GaPt3Ba4 in Pmm2, #25 was studied in DFT-r2SCAN, where its bare Drude plasma energy equals 2.59 eV, its smallest eigenvalue of the unscreened plasma frequency tensor equals 1.56 eV, its lowest plasmon energy ħω_pl equals 6.88 eV, its solar absorptance α_s (opaque) equals 54 %, its daylight transmittance of a 10 nm film equals 35 % and its hyperbolic bandwidth equals 0.00 eV.
Within DFT-r2SCAN, CaRh3Ge7 in R-3c is found to have a bare Drude plasma energy of 2.76 eV, a smallest eigenvalue of the unscreened plasma frequency tensor of 2.16 eV, a lowest plasmon energy ħω_pl of 17.63 eV, a solar absorptance α_s (opaque) of 46 %, a daylight transmittance of a 10 nm film of 19 % and a hyperbolic bandwidth of 0.00 eV.
Within DFT-r2SCAN, Cu2YKP2 in P-3m1, #164 is found to have a bare Drude plasma energy of 1.90 eV, a smallest eigenvalue of the unscreened plasma frequency tensor of 0.18 eV, a lowest plasmon energy ħω_pl of 0.68 eV, a transparency bandwidth above the plasmon resonance of 0.82 eV, a solar absorptance α_s (opaque) of 64 % and a daylight transmittance of a 10 nm film of 33 %.
Within DFT-r2SCAN, Pt2Ta in Cmcm, #63 is found to have a bare Drude plasma energy of 4.36 eV, a smallest eigenvalue of the unscreened plasma frequency tensor of 3.89 eV, a lowest plasmon energy ħω_pl of 12.25 eV, a solar absorptance α_s (opaque) of 52 %, a daylight transmittance of a 10 nm film of 19 % and a hyperbolic bandwidth of 0.00 eV.
Within DFT-r2SCAN, AuPd8Ba3 in R3m, #160 is found to have a bare Drude plasma energy of 2.91 eV, a smallest eigenvalue of the unscreened plasma frequency tensor of 2.72 eV, a lowest plasmon energy ħω_pl of 23.12 eV, a solar absorptance α_s (opaque) of 51 %, a daylight transmittance of a 10 nm film of 25 % and a hyperbolic bandwidth of 0.00 eV.
InY3 in P63/mmc, #194 was studied in DFT-r2SCAN, where its bare Drude plasma energy equals 2.30 eV, its smallest eigenvalue of the unscreened plasma frequency tensor equals 2.24 eV, its lowest plasmon energy ħω_pl equals 12.31 eV, its plasmonic FOM (−Re ε/Im ε) at 633 nm equals 0.08, its solar absorptance α_s (opaque) equals 47 % and its daylight transmittance of a 10 nm film equals 32 %.
ZnAuCuPd in F-43m, #216 was studied in DFT-r2SCAN, where its bare Drude plasma energy equals 8.20 eV, its plasmonic FOM (−Re ε/Im ε) at 633 nm equals 1.1, its solar absorptance α_s (opaque) equals 24 %, its daylight transmittance of a 10 nm film equals 42 % and its interband ε_2 averaged over 800–2500 nm equals 5.6.
Zn2Au4La3 in C2/m, #12 was studied in DFT-r2SCAN, where its bare Drude plasma energy equals 4.06 eV, its smallest eigenvalue of the unscreened plasma frequency tensor equals 3.43 eV, its lowest plasmon energy ħω_pl equals 12.09 eV, its plasmonic FOM (−Re ε/Im ε) at 633 nm equals 1.2, its solar absorptance α_s (opaque) equals 33 % and its daylight transmittance of a 10 nm film equals 42 %.
Mn6GeSi in P4/mmm, #123 was studied in DFT-r2SCAN, where its bare Drude plasma energy equals 1.89 eV, its smallest eigenvalue of the unscreened plasma frequency tensor equals 1.80 eV, its lowest plasmon energy ħω_pl equals 18.05 eV, its solar absorptance α_s (opaque) equals 42 %, its daylight transmittance of a 10 nm film equals 19 % and its hyperbolic bandwidth equals 0.00 eV.
IrCo in R-3m, #166 was studied in DFT-r2SCAN, where its bare Drude plasma energy equals 6.29 eV, its smallest eigenvalue of the unscreened plasma frequency tensor equals 3.73 eV, its plasmonic FOM (−Re ε/Im ε) at 633 nm equals 0.61, its solar absorptance α_s (opaque) equals 25 %, its daylight transmittance of a 10 nm film equals 14 % and its hyperbolic bandwidth equals 0.00 eV.
Within DFT-r2SCAN, GaInBa2 in Amm2, #38 is found to have a bare Drude plasma energy of 1.64 eV, a smallest eigenvalue of the unscreened plasma frequency tensor of 1.30 eV, a lowest plasmon energy ħω_pl of 9.21 eV, a solar absorptance α_s (opaque) of 51 %, a daylight transmittance of a 10 nm film of 34 % and a hyperbolic bandwidth of 0.00 eV.
MoV5 in P-3m1, #164 was studied in DFT-r2SCAN, where its bare Drude plasma energy equals 4.32 eV, its smallest eigenvalue of the unscreened plasma frequency tensor equals 4.13 eV, its lowest plasmon energy ħω_pl equals 10.42 eV, its solar absorptance α_s (opaque) equals 36 %, its daylight transmittance of a 10 nm film equals 17 % and its hyperbolic bandwidth equals 0.00 eV.
Pt4Ir in R-3m, #166 was studied in DFT-r2SCAN, where its bare Drude plasma energy equals 7.06 eV, its smallest eigenvalue of the unscreened plasma frequency tensor equals 5.99 eV, its plasmonic FOM (−Re ε/Im ε) at 633 nm equals 1.1, its solar absorptance α_s (opaque) equals 18 %, its daylight transmittance of a 10 nm film equals 15 % and its hyperbolic bandwidth equals 0.00 eV.
InRh6La12 in Im-3, #204 was studied in DFT-r2SCAN, where its bare Drude plasma energy equals 2.23 eV, its lowest plasmon energy ħω_pl equals 10.42 eV, its plasmonic FOM (−Re ε/Im ε) at 633 nm equals 0.18, its solar absorptance α_s (opaque) equals 41 %, its daylight transmittance of a 10 nm film equals 27 % and its interband ε_2 averaged over 800–2500 nm equals 41.
Sn2Pd2Ba in C2/m, #12 was studied in DFT-r2SCAN, where its bare Drude plasma energy equals 4.35 eV, its smallest eigenvalue of the unscreened plasma frequency tensor equals 3.94 eV, its lowest plasmon energy ħω_pl equals 11.09 eV, its plasmonic FOM (−Re ε/Im ε) at 633 nm equals 0.44, its solar absorptance α_s (opaque) equals 43 % and its daylight transmittance of a 10 nm film equals 41 %.
ScHfFeCo in F-43m was studied in DFT-r2SCAN, where its bare Drude plasma energy equals 3.65 eV, its lowest plasmon energy ħω_pl equals 15.29 eV, its solar absorptance α_s (opaque) equals 46 %, its daylight transmittance of a 10 nm film equals 26 % and its interband ε_2 averaged over 800–2500 nm equals 29.
Within r²SCAN+rVV10, AgIrBa2N in P4/mmm, #123 is found to have a bare Drude plasma energy of 4.29 eV, a smallest eigenvalue of the unscreened plasma frequency tensor of 3.30 eV, a lowest plasmon energy ħω_pl of 10.67 eV, an onset of interband transitions of 0.75 eV, a plasmonic FOM (−Re ε/Im ε) at 633 nm of 0.24 and a solar absorptance α_s (opaque) of 52 %.
Within DFT-r2SCAN, Ga3Cu2Mg3 in Cmcm, #63 is found to have a bare Drude plasma energy of 5.51 eV, a smallest eigenvalue of the unscreened plasma frequency tensor of 4.86 eV, a lowest plasmon energy ħω_pl of 13.54 eV, a plasmonic FOM (−Re ε/Im ε) at 633 nm of 0.73, a solar absorptance α_s (opaque) of 26 % and a daylight transmittance of a 10 nm film of 20 %.
ScRhPtCu in F-43m was studied in DFT-r2SCAN, where its bare Drude plasma energy equals 4.78 eV, its lowest plasmon energy ħω_pl equals 12.07 eV, its onset of interband transitions equals 0.35 eV, its plasmonic FOM (−Re ε/Im ε) at 633 nm equals 0.18, its solar absorptance α_s (opaque) equals 40 % and its daylight transmittance of a 10 nm film equals 22 %.
Within DFT-r2SCAN, Ga5PdCa2 in Cmcm, #63 is found to have a bare Drude plasma energy of 3.44 eV, a smallest eigenvalue of the unscreened plasma frequency tensor of 2.61 eV, a lowest plasmon energy ħω_pl of 12.49 eV, a plasmonic FOM (−Re ε/Im ε) at 633 nm of 0.18, a solar absorptance α_s (opaque) of 37 % and a daylight transmittance of a 10 nm film of 18 %.
Within DFT-r2SCAN, SnFe3Ge in R-3m, #166 is found to have a bare Drude plasma energy of 3.50 eV, a smallest eigenvalue of the unscreened plasma frequency tensor of 3.24 eV, a lowest plasmon energy ħω_pl of 17.51 eV, a plasmonic FOM (−Re ε/Im ε) at 633 nm of 0.17, a solar absorptance α_s (opaque) of 41 % and a daylight transmittance of a 10 nm film of 24 %.
InZnZr3 in P21/m, #11 was studied in DFT-r2SCAN, where its bare Drude plasma energy equals 2.22 eV, its smallest eigenvalue of the unscreened plasma frequency tensor equals 1.79 eV, its lowest plasmon energy ħω_pl equals 14.44 eV, its solar absorptance α_s (opaque) equals 44 %, its daylight transmittance of a 10 nm film equals 23 % and its hyperbolic bandwidth equals 0.00 eV.
GaNi6Ca3B2 in R-3m, #166 was studied in DFT-r2SCAN, where its bare Drude plasma energy equals 3.37 eV, its smallest eigenvalue of the unscreened plasma frequency tensor equals 2.72 eV, its lowest plasmon energy ħω_pl equals 10.96 eV, its plasmonic FOM (−Re ε/Im ε) at 633 nm equals 0.38, its solar absorptance α_s (opaque) equals 41 % and its daylight transmittance of a 10 nm film equals 36 %.
Within r²SCAN+rVV10, La4SiTe3 in I4/mmm, #139 is found to have a bare Drude plasma energy of 3.58 eV, a smallest eigenvalue of the unscreened plasma frequency tensor of 3.11 eV, a lowest plasmon energy ħω_pl of 13.81 eV, a solar absorptance α_s (opaque) of 63 %, a daylight transmittance of a 10 nm film of 51 % and a hyperbolic bandwidth of 0.00 eV.